LAK on r2SCAN geometries gives orthorhombic Pmc2₁ MgZnO2 with Zr at 1.3×10²¹ cm⁻³ on 6.25% of Zn sites (atomically ordered alloy, neutral dopants on a regular lattice, r2SCAN cell of the dopant-free crystal, SOC off) (remark: not checked against measurements) a mean height above the valence-band top of the Zr d level resonant with the conduction band of 5.63 eV, a bottom of the Zr d level in the conduction band, measured from the valence band maximum of 5.14 eV, an E_top − E_VBM for the Zr d level in the conduction band of 6.18 eV, a degree of filling of the Zr d-derived band lying in the conduction band of 0.0 % and a Zr contribution to the Zr d-derived level in the conduction band of 58 %.